Within vdW-DF2, HfI₄ adsorbed on bare θ-TaN(0001), ending in Ta (undissociated, 1.12 molecules/nm²) (remark: partly dissociated, with a bond stretched by over 18%; the surface is metastable, as it has a lower form) is found to have a min. d(Hf–Ta), adsorbate Hf to surface Ta of 2.85 angstrom.